Formula; Symmetry; System; Theory; Remark; Result
amorphous In-Ga oxide (In:Ga = 3:1); -; "O atom (bonded to 2 In and 1 Ga; 3.54 Å from the defect) at interstitial H (charge -1; as a hydroxyl; nearest metals Ga at 2.4 Å, Ga at 2.5 Å, In at 2.7 Å, Ga at 2.8 Å and In at 3.0 Å)"; HSE06 on r2SCAN geometries; "such values missed their lab check; a learned potential made the glass; it may ionize in a larger cell; metals trap two of the electrons, and in HSE06 such forms are almost never as stable as charge +1; includes a lasting rearrangement of the glass"; NQCC C_Q for ¹⁷O 5.41 MHz
polar orthorhombic (Pca21) ZrO2 with Y on 12.5% of the cation sites and Mo on 6.25% of the cation sites; -; stress-free, one quasi-random Zr26Y4Mo2O64 cell, uniform polarization reversal with oxygen crossing the cation planes, through Pbcm; r2SCAN+rVV10; -; "mean displacement of the anion sublattice relative to the cation sublattice 0.754 Å; effective charge of an anion over its travel -2.03 e"
Bi₃Se₄; R3̄m; r2SCAN-optimized geometry; LAK + Boltzmann transport with a constant mean free path; "the same calculation in r2SCAN missed its lab check; without dispersion, so weakly bound layers or chains may lie too far apart; so anisotropic that a polycrystal's value can lie far from the mean"; "ordinary low-field Hall coefficient R_H for B ∥ a at 295 K (negative for electrons) -13.2 ×10⁻¹⁰ m³/C; ordinary Hall coefficient R_0 in the low-field limit (T = 295 K, H ∥ c, negative for electrons) 1.92 ×10⁻¹⁰ m³/C; directionally averaged low-field Hall coefficient R_0 at T = 295 K -8.13 ×10⁻¹⁰ m³/C"
fully strained Si₀.₇₅Ge₀.₂₅(001)-(2×1) on the Si lattice, H-covered, in-plane strain −1.0%; -; "reaction GeH4(g) + H* → GeH3* + H2(g) (exchange with a surface group; the molecule's Ge atom gives one of its own H atoms to the leaving group, and takes the surface's) at a surface Si atom, slab model with a 2.36 nm² lateral cell"; r2SCAN+rVV10; "not checked against measurements; a higher saddle may lie on the way; one random arrangement of the alloy; other bonds change too"; "activation energy from the adsorbed state 2.08 eV; saddle-point energy relative to the separated reactants 1.89 eV; barrier for the back reaction of the adsorbed products 2.22 eV; ΔE‡_overall, largest rise from any state to a subsequent one, desorption step included 2.08 eV"
La2Rh7; R-3m; r2SCAN structure; HSE06 + Boltzmann transport with a constant mean free path; "the same calculation in r2SCAN missed its lab check; so anisotropic that a polycrystal's value can lie far from the mean"; "ordinary low-field Hall coefficient R_H for B ∥ a at 295 K (negative for electrons) 0.545 ×10⁻¹⁰ m³/C; ordinary Hall coefficient R_0 in the low-field limit (T = 295 K, H ∥ c, negative for electrons) 2.45 ×10⁻¹⁰ m³/C; directionally averaged low-field Hall coefficient R_0 at T = 295 K 1.18 ×10⁻¹⁰ m³/C"
TiN (100), bare; -; "reaction WCl5 → WCl4* + Cl* at a full inhibitor layer of aniline (bound by aniline → C6H6N* + ½ H2; 4.5 per nm²), less one molecule per cell,, 1.78 nm² of surface per supercell"; r2SCAN+rVV10; "not checked against measurements; from a constrained structure, not a true saddle"; "E_TS − E(separated reactants) -3.01 eV; ΔE_TS = E_TS(with inhibitor) − E_TS(without inhibitor), best site on each surface 1.88 eV"
(110) surface of molybdenum with a 2×1 superstructure of oxygen in threefold hollows at half-monolayer coverage; -; "surface Mo atom (bonded to 2 O and 10 Mo, and to O and C of the adsorbate; 1.0 Å below the adsorbate-free surface's top heavy atom) beside intact adsorbed W(CO)6, surface coverage 0.89 nm⁻²"; r2SCAN ΔSCF on r2SCAN+rVV10 geometries; "its lab check passed, but had no case like this; at best metastable, as a reacted form is lower"; "binding energy E_b of the molybdenum 3d5/2 level with respect to the Fermi energy after calibration to one experimental line 228.38 eV; Mo 3d5/2 chemical shift referenced to the substrate's own Mo 3d5/2 line 0.49 eV; initial-state contribution to the substrate-referenced molybdenum 3d5/2 binding-energy shift 0.56 eV; ΔBE_final(Mo 3d5/2) vs. substrate peak -0.07 eV"
a-SiO₂ (4.1 OH/nm²); -; reaction OH* + tBuCOOH → O2CtBu* + H2O (tBuCOOH = pivalic acid), 10 Pa gas pressure, 1.45 nm² cell; transition-state theory on HSE06-D3(BJ)//r2SCAN+rVV10; "r2SCAN+rVV10 missed its lab check on sticking probabilities; one patch of a glass that a learned potential made; the saddle covers only part of the step; the slab has a lower form"; "log10(r_net / s⁻¹) per site at 150 °C, competing reactions neglected -2.4; log10(r_net / s⁻¹) per site at 250 °C, competing reactions neglected -1.7; log10(r_net / s⁻¹) per site at 350 °C, competing reactions neglected -1.7; log10(r_net / s⁻¹) per site at 450 °C, competing reactions neglected -1.7"
Si(100)-2×1:H, with a single H on every dimer atom; -; inhibitor layer of acetic acid (bound by AcOH + H* → C2H3O2* + H2), 1.18 nm² of surface per supercell; optB88-vdW//r2SCAN+rVV10; "r2SCAN+rVV10 missed its lab check on layers' densities and losses; this layer may not form"; "ΔE_rxn per added molecule, 0 → 0.8 nm⁻² -0.83 eV; ΔE_rxn per added molecule, 0.8 → 1.7 nm⁻² -0.91 eV; ΔE_rxn per added molecule, 1.7 → 2.5 nm⁻² -0.89 eV; ΔE_rxn per added molecule, 2.5 → 3.4 nm⁻² -0.97 eV; ΔE_rxn per added molecule, 3.4 → 4.2 nm⁻² -0.85 eV; ΔE_rxn per added molecule, 4.2 → 5.1 nm⁻² -0.90 eV"
tetragonal (P42/nmc) HfO2 with Ta on 6.25% of the cation sites and N on 3.12% of the anion sites; -; stress-free, one quasi-random Hf30Ta2O62N2 cell; r2SCAN+rVV10; "this method missed its lab check; the tetragonal cell is distorted, and is tetragonal only on average"; relative energy with respect to the ferroelectric Pca2_1 phase 69.1 meV per formula unit
gaseous AlI2; -; -; PBE0-D3(BJ); -; "Al-L bond length (L bound through I) 2.493 Å; intrinsic atomic orbital (IAO) charge of the central Al atom 0.34 e; Bader charge of the central Al atom 1.42 e"
fourth transition state in the aqueous cleavage of the Si-N bond of Si(NH2)F2-NHSiH3 (a cluster model of silicon nitride) by water; -; "3 further explicit waters, in pure water, associative path; at this point: Si-O forms"; ωB97M-V/SMD//B3LYP-D4; -; "Si-N Wiberg bond order (bond to the leaving group) 0.70; IAO atomic charge at the Si centre 1.89 e; partial charge on the leaving nitrogen from intrinsic atomic orbital analysis -1.21 e; Wiberg bond index of the forming Si–O bond 0.17"
a-Al₂O₃ (7.2 F/nm²); -; "C atom (bonded to 3 H and C; one of 4 alike) of intact adsorbed SiH3(NiPr2), surface coverage 0.90 nm⁻²"; HSE06 ΔSCF on r2SCAN+rVV10 geometries; "not checked against measurements; one small patch, and a learned potential made the glass; the surface is metastable, as it has a lower form; a bond of the surface opens"; C 1s CLS vs. the C site with 3 H and one C as bonded neighbors in gas-phase SiH₃(NiPr₂) 0.90 eV
short-circuited Mo(110)/Pca2_1-Hf₀.₅Zr₀.₅O₂(001)/Mo(110) heterostructure; -; 8 cation layers, chemically ordered alloy, body-centered cubic Mo strained into lattice match with the film, sharp-interface monodomain model, P relative to Fm-3m fluorite, top-interface N excess of 1/2 per terminating cation, polarized from bottom to top; LDA on r2SCAN+rVV10 geometries; not checked against measurements; out-of-plane E-field in the film (negative if depolarizing) -0.3 MV/cm
CHC* → C2* + H* on W(110); -; -; RPBE//rev-vdW-DF2; not checked against measurements; ΔE_rxn (species adsorbed separately) -0.12 eV
atomic O adsorbed on bare anatase TiO2(101); -; coverage of 0.86 nm⁻²; RPA+rSE@PBEsol//r2SCAN+rVV10; not checked against measurements; adsorption energy, defined as E(adsorbate/surface) − E(surface) − E(free adsorbate) -2.28 eV
one Cu atom on free-standing pristine monolayer 1H-MoS2, at 4% biaxial tension; -; -; HSE06+rVV10 on r2SCAN+rVV10 geometries; the same calculation in r2SCAN+rVV10 missed its lab check; "E_bind at the most favourable binding site, free-atom reference, positive when bound 1.99 eV; penetration transition-state energy vs. free atom 0.62 eV"
gaseous SiHMe2Cl; -; name: chlorodimethylsilane; r2SCAN-D4//ωB97X-D3(BJ); not checked against measurements; "vertical ionization potential 10.34 eV; adiabatic ionization energy 9.82 eV"
wurtzite AlN(0001) thin film sandwiched between CoSi₂(110) electrodes under short-circuit conditions; -; 8 cation planes thick, fluorite-type CoSi2 strained to fit the film, abrupt single-domain model, planes counted from the interface that the polarization points away from; r2SCAN+rVV10; not checked against measurements; "cation–anion polar displacement along the film normal in cation plane 7 0.60 Å; cation–anion polar displacement along the film normal in cation plane 8 0.63 Å"
gaseous WI6; -; name: tungsten hexaiodide; ωB97X-D3(BJ); the neutral has a lower form; "zero-point energy correction 0.095 eV; maximum harmonic wavenumber ν̃_max 200 cm-1"
amorphous InGaZnO4 (cooled at 270 K/ps); -; 24 In atoms, defect-free, quenched sample 3; LAK on r2SCAN geometries; "such values missed their lab check, which had only other elements; a learned potential made the glass"; "mean absolute ¹¹⁵In quadrupolar coupling constant C_Q over all sites 219 MHz; mean absolute ¹¹⁵In quadrupolar coupling constant C_Q over the 12 sites coordinated by 5 O atoms 245 MHz; mean absolute ¹¹⁵In quadrupolar coupling constant C_Q over the 12 sites coordinated by 6 O atoms 193 MHz"
first transition state in the aqueous cleavage of the Si-N bond of Si(OSiH3)2(OH)-NHSiH3 (a cluster model of silicon oxynitride) by F⁻; -; "3 further explicit waters, etchant at 1 mol/L, associative path; at this point: Si-F forms"; B3LYP-D4/C-PCM; -; "d(Si–N) for the bond to the leaving group 1.710 Å; imaginary-mode frequency ν_i (magnitude) 117 cm-1; Si···F distance for the bond being formed 2.266 Å; ∠(forming bond, bond to LG) 82 degrees"
the gas-phase dissociation SbO2Cl → SbO2 + Cl; -; -; ωB97M-V//ωB97X-D3(BJ); not checked against measurements; bond strength (BDE, 0 K) 2.42 eV
gas-phase dissociative electron attachment e⁻ + AlCpH2 → AlCpH⁻ (rearranged) + H; -; -; PBE0-D3(BJ)//ωB97X-D3(BJ); not checked against measurements; thermodynamic energy threshold E_thr at 0 K 2.13 eV
SiO2 on Si3N4; -; "N atom (bonded to 3 Si at 1.71 to 1.74 Å; 4.6 Å from the defect's centre; 1.8 Å into the amorphous Si3N4 from the interface) at an O vacancy (charge 0; 1.4 Å into the amorphous SiO2 from the interface) in a stack"; HSE06; "one small model of the interface; atoms move off their sites"; ground-state intrinsic atomic orbital (IAO) charge on the nitrogen atom -1.14 e
rutile germanium dioxide; P4₂/mnm; N on the O site, charge state 0, 1 unpaired electron, defect density 1e20 cm⁻³, isotropic average; r2SCAN + T-matrix and Boltzmann transport; "this method missed its lab check; leaves out scattering by the defect's spin or reorientation"; "κ_lat at room temperature with the defects modeled as pure mass disorder 53.5 W/(m·K); LTC at room temperature with the defect modelled solely by changes in interatomic force constants 52.2 W/(m·K)"
a-Ta₂O₅ (4.7 OH/nm²); -; "reaction [C2H3O2]H* + Hf(NMe2)4 → [C2H3O2]Hf(NMe2)3* + HNMe2 (Hf(NMe2)4 = tetrakis(dimethylamido)hafnium) at a full inhibitor layer of acetic acid (bound by AcOH + OH* → C2H3O2* + H2O; 3.9 per nm²), 10 Pa gas pressure, 1.27 nm² cell"; transition-state theory on rev-vdW-DF2//r2SCAN+rVV10; "not checked against measurements; an upper limit; one patch of a glass that a learned potential made; the slab has a lower form; with estimated vibrations"; "log10(r_net / s⁻¹) per site at 150 °C, competing reactions neglected 4.1; log10(r_net / s⁻¹) per site at 250 °C, competing reactions neglected 4.1; log10(r_net / s⁻¹) per site at 350 °C, competing reactions neglected 4.0"
gas-phase silyl group transfer between TaCl₅ and SiH₂Cl₂ producing Ta(SiHCl₂)Cl₄ and HCl; -; -; ωB97M-V//ωB97X-D3(BJ); -; "Eckart tunneling coefficient of the highest-lying transition state at 100 °C 1.1; Eckart tunneling coefficient of the highest-lying transition state at 200 °C 1.1; Eckart tunneling coefficient of the highest-lying transition state at 300 °C 1; Eckart tunneling coefficient of the highest-lying transition state at 400 °C 1"
zinc blende aluminum phosphide; F4̄3m; C on the Al site; DD-RSH-CAM; "a lower state may be missing; a further charge may be stable; this method missed its lab check"; "q_max (stable charge states) 1 e; lower limit of the stable charge states -1 e"
the gas-phase ion-pair formation e⁻ + Co(C2H4)2 → Co(C2H4)⁻ + C2H4⁺ + e⁻; -; -; B2GP-PLYP-D3(BJ)//ωB97X-D3(BJ); "not checked against measurements; a ground state's spin is unsure"; thermodynamic energy threshold E_thr at 0 K 11.40 eV
reaction C₂F₅Br(g) + e⁻ → CF₃CFBr(g) + F⁻(g); -; parent molecule: bromopentafluoroethane; r2SCAN-D4//ωB97X-D3(BJ); not checked against measurements; thermodynamic energy threshold E_thr at 0 K 1.52 eV
the reaction SiHI3* → SiHI2* + I* on Co/Si-terminated CoSi(100); -; -; optB88-vdW//rev-vdW-DF2; "the same calculation in rev-vdW-DF2 missed its lab check; the barrier may be too low, as DFT didn't follow the whole path; it probably has a faster way to split"; transition-state energy referenced to the vapor-phase reactant -2.60 eV